* monoclinic Li4Mn3SnO8 (space group C2/m): r²SCAN+U NN Mn–O separation 1.96 Å, NN Sn–O separation 2.04 Å, NN Li–O separation 2.06 Å
* hexagonal Ta2Ni3Ge (space group P6_3/mmc): r²SCAN distance between nearest nickel atoms 2.38 Å, NN Ni–Ge separation 2.41 Å, NN Ta–Ni separation 2.78 Å
* hexagonal ordered In0.25Ga0.75 (space group P6_3/mmc): r²SCAN distance between nearest gallium atoms 2.93 Å, NN In–Ga separation 3.08 Å
* tetragonal Ca2LaMg (space group P4mm): r²SCAN NN Ca–Mg separation 3.43 Å, NN La–Mg separation 3.43 Å, NN Ca–La separation 3.89 Å